Simulation summary

| crystal | symmetry | theory | result |
|---|---|---|---|
| tetragonal AgCuGa$_2$ | I$\bar{4}$m2, No. 119 | DFT-PBEsol | lowest q = 0 optical phonon frequency ν$_{opt}$ (minus sign if imaginary) 91.81 cm⁻¹ |
| rhombohedral SrNiCuGa | R3m, No. 160 | HSE03 | calculated band gap 0.00 eV |
| tetragonal Au$_3$SnBi$_2$ | I4/mmm, No. 139 | r2SCAN+SOC | cell volume per atom 24.8 Å³/atom |
| tetragonal BaMgGa$_3$ | I$\bar{4}$m2, No. 119 | DFT-PBEsol | lowest q = 0 optical phonon frequency ν$_{opt}$ (minus sign if imaginary) 79.60 cm⁻¹ |
| monoclinic TaWCu$_2$ | Pm, No. 6 | HSE03 | lowest q = 0 optical phonon frequency ν$_{opt}$ (minus sign if imaginary) 68.90 cm⁻¹ |
| CdZn2Se2Te | Cmc21 | DFT-PBEsol | calculated lowest direct bandgap 0.942 eV |
| monoclinic BiAlTe$_3$ | P2$_1$/m, No. 11 | DFT-PBEsol | cell volume per atom 36.2 Å³/atom |
| monoclinic LuScS$_2$O$_6$ClF | Pm, No. 6 | DFT-PBEsol | polycrystalline transverse sound velocity 2.514 km/s; θ$_D$ from elastic constants 330.5 K |